Within r²SCANh, Sc17Ir6SbO36 (P1, triclinic) is found to have a calculated bandgap of 3.16 eV. TlCr3O8 (C2/m) was studied in hybrid DFT (HSE06), where its calculated bandgap equals 3.20 eV. Within DFT (r2SCAN), Fe3B2 (P4/mbm, tetragonal) is found to have a calculated bandgap of 0.00 eV. Cu2CdSiSe3S (Cm) was studied in hybrid DFT (HSE06), where its calculated bandgap equals 1.68 eV. Within DFT (PBEsol), CaHf15Si16 (Cm, monoclinic) is found to have a calculated bandgap of 0.00 eV. Within hybrid DFT (HSE06), Ag2ZnGeTe4 (I-4, tetragonal) is found to have a calculated bandgap of 0.92 eV. Within r²SCAN+U, LiSr15Cu8Ir8O48 (P1) is found to have a calculated bandgap of 0.00 eV. MgB4 (Pnma, orthorhombic) was studied in DFT (r2SCAN), where its calculated bandgap equals 0.45 eV.